DFT results

DD-RSH-CAM gives Ca2ScSbO6 (Fm-3m) a computed band gap of 6.81 eV. PET-MAD-S 1.6 (machine-learned potential) gives WTiO4 (I4_1md) a bulk modulus B0 of 252 GPa. hybrid DFT (HSE06) predicts that Zr3CuAs (Cmcm) (remark: doubtful: it relaxed to a cell whose proportions differ from the given one's by over 8%) has an electronic DOS in a window of about ±0.2 eV centered on the Fermi energy of 0.651 states/eV per atom. G0W0+BSE gives GaBN2 (P3m1) (+1% biaxial strain in the (0001) plane) a real part of the complex refractive index at 589 nm with excitonic effects of 2.378. hybrid DFT (HSE06) gives Sr3Ga2Cu2O5Se2 (I4/mmm) (+1% uniaxial strain along [100]) a computed minimum vertical band gap of 1.029 eV. rSCAN predicts that In3GaTe2S2 (F222) (remark: doubtful: it includes the strain energy of another functional's geometry) has an E_form of -0.38 eV per atom. RS-DDH predicts that CaLuCuS3 (Cmcm) has a computed minimum vertical band gap of 2.540 eV. rVV10 predicts that C4F6 (R-3m) (+3% biaxial strain in the (0001) plane) has a total energy per atom referenced to zero strain of 1.415 meV per atom and a mean in-plane stress σ∥ (positive = tensile) of 0.496 GPa. PBEsol+DMFT gives Sc4AgNi2Li (R-3m) a maximum dynamically screened moment of a d shell in the paramagnetic state of 0.057 μ_B, a largest instantaneous d-electron local moment of 1.024 μ_B and a QP mass enhancement of 1.069. rev-vdW-DF2 predicts that W4TeS7 (R3m) has a conduction-band effective mass of 0.57 m₀. r2SCAN0 predicts that BaCaCu4O6 (P21/m) has a computed band gap of 1.48 eV. hybrid DFT (HSE06) predicts that Na2AuGaF6 (C2/m) (+1% biaxial strain in the (100) plane, other dimensions held) has a computed minimum vertical band gap of 4.715 eV, a total energy per atom referenced to zero strain of 0.214 meV per atom and a mean in-plane stress σ∥ (positive = tensile) of 0.665 GPa.